[HSE06] alpha-TeO₂ (space group P4₁2₁2), interstitial platinum (Ptᵢ) (remark: this charge state isn't settled): distance from the Pt atom to its nearest neighbour, O (charge +4) = 1.94 Å, distance from the Pt atom to its nearest neighbour, O (charge +2) = 1.97 Å, distance from the Pt atom to its nearest neighbour, O (charge 0) = 1.98 Å, distance from the Pt atom to its nearest neighbour, O (charge -2) = 2.04 Å, distance from the Pt atom to its nearest neighbour, O (charge -3) = 2.05 Å